YTlOSe (space group Pmm2, #25), biaxial ε<sub>∥</sub> = -0.8%, (010) plane
functional: PBE
d<sub>max</sub> from Tl to its first coordination shell: 3.017 Å
lattice strain Δd/d<sub>0</sub> of the (010) planes: 0.774 %

Tl<sub>3</sub>NbS<sub>2</sub>Se<sub>2</sub> (space group Fmm2, #42)
functional: PBEsol
d<sub>max</sub> from Tl to its first coordination shell: 3.930 Å

Tl<sub>3</sub>AsSe<sub>2</sub>S (space group Cm, #8), uniaxially strained by -1.6% along [001]
functional: PBE
d<sub>max</sub> from Tl to its first coordination shell: 3.548 Å
strain averaged over the two transverse directions: 0.544 %

TlTaO<sub>4</sub> (space group Cmc2<sub>1</sub>, #36), biaxial ε<sub>∥</sub> = +1.6%, (001) plane
functional: PBE
d<sub>max</sub> from Tl to its first coordination shell: 2.475 Å
lattice strain Δd/d<sub>0</sub> of the (001) planes: -0.865 %

TlCu<sub>2</sub>TaS<sub>4</sub> (space group Ama2, #40), biaxial ε<sub>∥</sub> = -1.2%, (001) plane
functional: PBEsol
d<sub>max</sub> from Tl to its first coordination shell: 3.151 Å
lattice strain Δd/d<sub>0</sub> of the (001) planes: 0.269 %

orthorhombic Tl-2201 (space group Cmce, #64), biaxial ε<sub>∥</sub> = -1.6%, (001) plane
functional: PBE
d<sub>max</sub> from Tl to its first coordination shell: 2.085 Å

thallium chloride (space group Cmcm, #63), biaxial ε<sub>∥</sub> = -0.5%, (100) plane
functional: PBEsol
d<sub>max</sub> from Tl to its first coordination shell: 3.644 Å
lattice strain Δd/d<sub>0</sub> of the (100) planes: 0.524 %